Calculated properties

Calculations on a freestanding NW (wire axis ∥ [101̄0], D = 0.78 nm) of titanium (P6₃/mmc, No. 194) (14 atoms per unit cell) with PBEsol on rescaled r²SCAN geometries (remark: partly reconstructed from the ideal cut; a lower magnetic state may have been missed; functionals differ widely on its moments) yield a max. site magnetic moment of 0.18 Bohr magnetons, an algebraically smallest magnetic moment on any atom (largest moment defined as positive) of 0.01 Bohr magnetons and a sum of local magnetic moments per 14-atom cell of 2.06 Bohr magnetons.

With PBEsol on rescaled r²SCAN geometries, we obtain for a self-supporting film (orientation (100), thickness 1.75 nm) of cobalt monosilicide (P2₁3, No. 198) (32-atomic-layer slab, both surfaces Co/Si-terminated and cut 0.87 Å above the next Co/Si layer, ordered H adlayer on the top surface at 5.2 atoms/nm²) (remark: functionals differ widely on its moments) a max. site magnetic moment of 0.52 Bohr magnetons, an algebraically smallest magnetic moment on any atom (largest moment defined as positive) of -0.04 Bohr magnetons and a sum of local magnetic moments per 33-atom cell of 0.47 Bohr magnetons.